Computed values

[r²SCAN on r²SCAN+rVV10 geometries] amorphous Al2O3 surface at a coverage of 7.2 OH per nm², surface O atom (bonded to H and 2 Al; donating an H bond to O; 2.5 Å below the adsorbate-free surface's top heavy atom) beside reacted SiHCl3 (split into Cl2H2OSi (with OH from the slab, with no bond to the surface) and Cl (on Al)), areal coverage of 0.90 per square nanometer (remark: one small patch, and a learned potential made the glass; the surface is metastable, as it has a lower form; other products may be lower): ground-state Bader charge of O = -1.55 e, Bader charge of O with the core hole (hole charge included) = -0.93 e
[r²SCAN on r²SCAN+rVV10 geometries] hydroxylated m-HfO2(-111) slab with 2.3 singly coordinated and 2.3 bridge-bonded OH groups per nm² of surface, surface O atom (bonded to Hf, and to Hf of the adsorbate; accepting an H bond from O; level with the adsorbate-free surface's top heavy atom) beside the adsorbed product of the step O-Hf(C5H5)(NMe2)2* + O3 → O-Hf(NMe2)2(C5H5O3)* (earlier: HfCp(NMe2)3 binds at O-H and loses NMe2 as HNMe2), areal coverage of 0.76 per square nanometer (remark: the product may have lower forms): ground-state Bader charge of O = -1.22 e, Bader charge of O with the core hole (hole charge included) = -0.74 e
[DFT (r2SCAN)] alpha-quartz silica, H_i-C_O, charge -1, atom: O with 2 Si at 1.59 to 1.66 Å, 2.9 Å from the defect: ground-state Bader charge of O = -1.62 e, change in O Bader charge relative to the perfect crystal = 0.00 e
[r²SCAN on r²SCAN+rVV10 geometries] clean amorphous InGaZnO4, surface O atom (bonded to Ga, and to Si of the adsorbate; 0.3 Å below the adsorbate-free surface's top heavy atom) beside reacted SiHCl3 (split into Cl2HSi (on O and Zn) and Cl (on Ga)), areal coverage of 0.86 per square nanometer (remark: one small patch, and a learned potential made the glass; other products may be lower): ground-state Bader charge of O = -1.46 e, Bader charge of O with the core hole (hole charge included) = -0.84 e
[r²SCAN on r²SCAN+rVV10 geometries] hydroxylated (001) surface of anatase TiO2 with 4.7 terminal OH groups per nm², O atom (in C6H15O3Ti; bonded to H and Ti; accepting an H bond from O, donating an H bond to O) of the adsorbed product of the step O-Ti(OiPr)3* + H2O → O-Ti(OH)(OiPr)2* + iPrOH (earlier: Ti(OiPr)4 binds at O-H and loses OiPr as iPrOH), areal coverage of 0.78 per square nanometer (remark: the real surface's full reconstruction is left out; the product may have lower forms): ground-state Bader charge of O = -1.22 e, Bader charge of O with the core hole (hole charge included) = -0.76 e, core-hole-induced increase in the adsorbate's Bader electron count (overestimates CT) = 0.24